Calculated properties

- Cd$_2$ZrO$_4$ (Pbam), on the lattice of Ca2ZrO4: r2SCAN static dielectric constant κ 26.3
- delafossite CuGaO$_2$, +1.6% uniaxial strain along [0001]: LDA static dielectric constant κ 10.5
- KRbGa$_2$F$_6$ (P1): r2SCAN static dielectric constant κ 5.7
- FrRbTiCl$_6$ (F$\bar{4}$3m): r2SCAN static dielectric constant κ 7.0
- K$_2$BeGeTe$_4$ (I$\bar{4}$), +1% biaxial strain in the (001) plane: PBEsol static dielectric constant κ 14.5
- Li$_2$ZnSnSe$_2$Te$_2$ (C2): PBEsol (remark: doubtful) static dielectric constant κ 10.6
- RbNaZnO$_2$ (C2/c): r2SCAN+D3(BJ) static dielectric constant κ 10.3
- CaMgS$_2$ (P4/mmm): PBEsol static dielectric constant κ 21.2
- BaZrO$_3$ (I4/mcm), +1.5% shear strain between [110] and [001]: PBEsol static dielectric constant κ 55.0 [measured: unstrained BaZrO3 (Pm-3m): static permittivity = 43 (ceramic, at 1 MHz)]
- KRbNa$_2$ZrS$_3$Se (Cm): r2SCAN (remark: doubtful: the cells may differ in a second way, such as a distortion that only some of them made, so their differences needn't come from the stated change) static dielectric constant κ 5.5
- NaBaSF (P4/nmm), +2.4% uniaxial strain along [001]: r2SCAN static dielectric constant κ 11.0
- LiHfIrGe (F$\bar{4}$3m), +1.5% shear strain between [001] and [110]: r2SCAN static dielectric constant κ 25.9
- Na4BaBi2 (R-3m): r2SCAN (remark: doubtful) static dielectric constant κ 20.0
- Sr$_3$AlPO$_3$ (P6$_3$/mmc): r2SCAN static dielectric constant κ 32.2
- ordered Mg$_{0.25}$Cd$_{0.75}$Se (P$\bar{4}$3m): r2SCAN static dielectric constant κ 9.0
- CaBi$_2$SnO$_6$ (R3): r2SCAN static dielectric constant κ 34.2
- AgBC$_4$N$_4$ (P$\bar{4}$3m): r2SCAN+D3(BJ) static dielectric constant κ 3.2
- Rb$_5$HBr$_3$F (Cm): PBEsol static dielectric constant κ 7.2
- Au$_3$TaTe$_4$ (P$\bar{4}$3m): PBEsol static dielectric constant κ 11.8
- ScAl$_4$As$_5$ (I$\bar{4}$), on the lattice of GaAl4As5: r2SCAN static dielectric constant κ 10.6
- PbSiTeO6 (P312), on the lattice of PbGeTeO6: r2SCAN static dielectric constant κ 20.8
- BiScF$_6$ (R$\bar{3}$): PBEsol static dielectric constant κ 10.0
- CaTl$_2$I$_4$ (C2/m): PBEsol static dielectric constant κ 12.4
- Li$_2$SiS$_3$ (Imm2): PBEsol static dielectric constant κ 7.0